compound  case  theory  remark  ¹¹⁵In quadrupolar coupling constant C_Q [MHz]
amorphous InGaZnO4 (cooled at 3 K/ps)  In atom (bonded to 6 O; 3.60 Å from the defect) at interstitial H (charge +1; as a hydroxyl; nearest metals In at 2.5 Å, In at 2.7 Å, In at 2.7 Å, Zn at 2.7 Å and Ga at 2.7 Å)  HSE06 on r²SCAN geometries  such values missed their lab check, which had only other elements; a learned potential made the glass  190